First-principles data

KNaSe<sub>2</sub>O<sub>7</sub> [P-1, No. 2]; DD-r2SCANH with spin-orbit coupling; excess of the least direct gap over the band gap by DD-r2SCANH 0.02 eV
As<sub>16</sub>S<sub>17</sub> [P1, No. 1]; DD-r2SCANH with spin-orbit coupling; excess of the least direct gap over the band gap by DD-r2SCANH 0.00 eV
InGa3O6 [Cm]; DD-r2SCANH with spin-orbit coupling; excess of the least direct gap over the band gap by DD-r2SCANH 0.28 eV
ZnBeSi2N4 [I-4]; DD-r2SCANH with spin-orbit coupling; excess of the least direct gap over the band gap by DD-r2SCANH 0.18 eV
zinc beryllium oxide Zn<sub>2</sub>BeO<sub>3</sub> [Imm2, No. 44]; DD-r2SCANH with spin-orbit coupling; excess of the least direct gap over the band gap by DD-r2SCANH 0.00 eV
indium tin sulfide In<sub>2</sub>Sn<sub>3</sub>S<sub>7</sub> [P2<sub>1</sub>/m, No. 11]; DD-r2SCANH with spin-orbit coupling; excess of the least direct gap over the band gap by DD-r2SCANH 0.01 eV
hafnium tin oxide Hf<sub>3</sub>SnO<sub>8</sub> [P2, No. 3]; DD-r2SCANH with spin-orbit coupling; excess of the least direct gap over the band gap by DD-r2SCANH 0.11 eV
half-Heusler LiMgSb; DD-r2SCANH with spin-orbit coupling; excess of the least direct gap over the band gap by DD-r2SCANH 0.98 eV
KVO<sub>3</sub> (potassium metavanadate) [Pbcm, No. 57]; DD-r2SCANH; excess of the least direct gap over the band gap by DD-r2SCANH 0.00 eV
Ta3TeI3Br4 [P3m1]; DD-r2SCANH with spin-orbit coupling; excess of the least direct gap over the band gap by DD-r2SCANH 0.02 eV
BaGeO<sub>3</sub> (barium germanate) [P2<sub>1</sub>/c, No. 14]; DD-r2SCANH with spin-orbit coupling; excess of the least direct gap over the band gap by DD-r2SCANH 0.01 eV
potassium copper tantalum selenide KCu<sub>2</sub>TaSe<sub>4</sub> [Ama2, No. 40]; DD-r2SCANH with spin-orbit coupling; excess of the least direct gap over the band gap by DD-r2SCANH 0.01 eV
Na<sub>2</sub>BaSi<sub>2</sub>O<sub>6</sub> [P2<sub>1</sub>, No. 4]; DD-r2SCANH with spin-orbit coupling; excess of the least direct gap over the band gap by DD-r2SCANH 0.00 eV
ordered Mg<sub>0.2</sub>Zn<sub>0.8</sub>O [P3m1, No. 156]; DD-r2SCANH with spin-orbit coupling; excess of the least direct gap over the band gap by DD-r2SCANH 0.00 eV
magnesium indium tantalum oxide Mg<sub>2</sub>InTaO<sub>6</sub> [R3, No. 146]; DD-r2SCANH with spin-orbit coupling; excess of the least direct gap over the band gap by DD-r2SCANH 0.15 eV
copper cadmium gallium sulfide CuCdGaS<sub>3</sub> [C222<sub>1</sub>, No. 20]; DD-r2SCANH with spin-orbit coupling; excess of the least direct gap over the band gap by DD-r2SCANH 0.00 eV
Ga<sub>2</sub>SiTe [I-42d, No. 122]; DD-r2SCANH with spin-orbit coupling; excess of the least direct gap over the band gap by DD-r2SCANH 0.13 eV
Ag<sub>2</sub>AlBSe<sub>4</sub> [I-4, No. 82]; DD-r2SCANH with spin-orbit coupling; excess of the least direct gap over the band gap by DD-r2SCANH 0.01 eV
Bi(N<sub>3</sub>)<sub>3</sub> (bismuth triazide) [P-1, No. 2]; DD-r2SCANH with spin-orbit coupling; excess of the least direct gap over the band gap by DD-r2SCANH 0.05 eV
magnesium cadmium sulfide MgCd<sub>2</sub>S<sub>3</sub> [Cmc2<sub>1</sub>, No. 36]; DD-r2SCANH with spin-orbit coupling; excess of the least direct gap over the band gap by DD-r2SCANH 0.00 eV
pyrochlore Lu2Hf2O7 [Fd-3m]; DD-r2SCANH with spin-orbit coupling; excess of the least direct gap over the band gap by DD-r2SCANH 0.00 eV
radium tantalum oxide Ra<sub>5</sub>Ta<sub>4</sub>O<sub>15</sub> [P-3m1, No. 164]; DD-r2SCANH with spin-orbit coupling; excess of the least direct gap over the band gap by DD-r2SCANH 0.02 eV
ZnHfN2 [P3m1]; DD-r2SCANH with spin-orbit coupling; excess of the least direct gap over the band gap by DD-r2SCANH 0.32 eV
Ca<sub>2</sub>ZnGe<sub>2</sub>O<sub>7</sub> [P-42<sub>1</sub>m, No. 113]; DD-r2SCANH with spin-orbit coupling; excess of the least direct gap over the band gap by DD-r2SCANH 0.00 eV